Computed values

Within HSE06, Cl$_6$Cs$_2$Os (Fm$\bar{3}$m, no. 225) is found to have a maximum local spin moment of 1.622 μ_B.
A slab model of the (001) surface of Cl$_4$Pa (thickness ~8 Å, I replacing the outermost Cl atoms) was studied in HISS, where its maximum local spin moment equals 0.897 μ_B.
Within r2SCAN+rVV10, Mn$_2$Sb$_2$Sr (P$\bar{3}$m1, no. 164) is found to have a maximum local spin moment of 4.261 μ_B.
Cr$_2$O$_7$Si$_2$ (C2/m, no. 12) was studied in BEEF-vdW (remark: not the ground state), where its maximum local spin moment equals 2.835 μ_B.
Within HSE06, the (010) surface of IrF4 (Fdd2) (14.3 Å film) is found to have a maximum local spin moment of 1.551 μ_B.
The (110) surface plane of BaF$_8$Sn$_2$V (P$\bar{1}$, no. 2) (10.4 Å thick film) was studied in HSE06, where its maximum local spin moment equals 2.413 μ_B.
Within r2SCAN, the (010) surface plane of double perovskite La$_2$NiO$_6$Ru (5.6 Å thick film) is found to have a maximum local spin moment of 1.563 μ_B.
Within LDA, Na$_2$NiO$_4$Sn (P2/m, no. 10) is found to have a maximum local spin moment of 1.499 μ_B.
The (100) surface plane of IrO$_4$Rb$_4$ (I4/m, no. 87) (16.3 Å thick film) was studied in HSE06 (remark: not the ground state), where its maximum local spin moment equals 1.440 μ_B.
Within r2SCAN, O substituting for Cl in Ba2NCl (R-3m) (25% O) (remark: doubtful) is found to have a maximum local spin moment of 0.796 μ_B.
Within PBEsol, the (001) surface plane of perovskite CrO$_3$Sc (5.0 Å thick film) (remark: not the ground state) is found to have a maximum local spin moment of 2.352 μ_B.
CoCuLa$_2$O$_6$ (R$\bar{3}$, no. 148) was studied in BEEF-vdW, where its maximum local spin moment equals 0.792 μ_B.
Va$_{\mathrm{Nb}}^{0}$ (site 2 of 2) in Nb$_2$S$_8$VW (Pmm2, no. 25) (cell size N$_{atoms}$ = 24) was studied in r2SCAN, where its maximum local spin moment equals 0.615 μ_B.
Within PBEsol, EuGeLi$_2$S$_4$ (I$\bar{4}$2m, no. 121) is found to have a maximum local spin moment of 6.825 μ_B.
Within r2SCAN+rVV10, the (100) surface plane of LaNiP$_2$V (I$\bar{4}$m2, no. 119) (7.6 Å thick film) is found to have a maximum local spin moment of 2.033 μ_B.
The (001) surface plane of O$_4$TmV (I4$_1$/a, no. 88) (5.5 Å thick film) was studied in BLYP+U, where its maximum local spin moment equals 1.971 μ_B.